* WCuNi2 (I-4m2, No. 119): MACE-MPA-0 (machine-learned potential) wavenumber of the lowest-lying optical phonon at the Brillouin zone centre (negative if imaginary) 135.6 cm-1
* O (Cmcm): optB88-vdW wavenumber of the lowest-lying optical phonon at the Brillouin zone centre (negative if imaginary) 113.8 cm-1
* stibnite Sb2S3 (Pnma): HSE06+D3 (remark: without LO-TO splitting) highest-frequency Γ mode without LO–TO splitting 361 cm-1
* CoSn2 (Fm-3m, No. 225), under biaxial strain of -1% in the (001) plane: optB88-vdW DOS near E_F (about ±0.2 eV) 0.649 states/eV per atom, ⟨v_F⟩ 5.011 10⁵ m/s, ΔE vs. the undeformed cell 1.745 meV/atom, average in-plane stress (σ_xx + σ_yy)/2 (tensile > 0) -1.528 GPa
* AlSiCN (P3m1, No. 156), [11-20] axis strained uniaxially by -2.4%: DD-r2SCANH calculated band-gap energy 4.67 eV
* Mg2Cd3SeTe4 (R3m, No. 160): HSE (remark: without LO-TO splitting) highest-frequency Γ mode without LO–TO splitting 300 cm-1
* SiGe3N4O2 (P1, No. 1): GGA-PBEsol calculated band-gap energy 3.24 eV
* rutile GeO2 (P42/mnm), -1% uniaxial strain along [001]: TASK calculated smallest direct gap 3.254 eV [measured: unstrained GeO2 (rutile, P42/mnm): band gap 4.68 eV]
* In2ScAlAs4 (R3m, No. 160): PET-OMAD-S (machine-learned potential) formation enthalpy -0.39 eV/atom
* Ra4AsP3H4 (R3m, No. 160): PBEsol+SOC (remark: doubtful: it includes the strain energy of another functional's geometry) formation enthalpy -0.64 eV/atom
* Ta2O5 (Cmmm, No. 65): HSE calculated band-gap energy 3.65 eV [measured: Ta2O5 (phase not stated): band gap 3.9 eV]
* TeSeO6 (R-3, No. 148), [0001] axis strained uniaxially by +2.4%: r²SCAN ΔE vs. the undeformed cell 4.874 meV/atom, longitudinal stress in uniaxial tension (+) or compression (−) 6.334 GPa
* BaAlGaTe4 (P-42m, No. 111): HSE volume 35.7 A^3/atom
* Ti3InN (Pm-3m, No. 221), under biaxial strain of -1% in the (001) plane: rVV10 ΔE vs. the undeformed cell -1.412 meV/atom, average in-plane stress (σ_xx + σ_yy)/2 (tensile > 0) 0.115 GPa
* ScTiP (P4/nmm, No. 129): GGA-PBEsol room-temperature resistivity 35.9 μΩ cm
* NaHClBr (Cm, No. 8): LDA hole effective mass (harmonic mean over directions) 1.786 m_0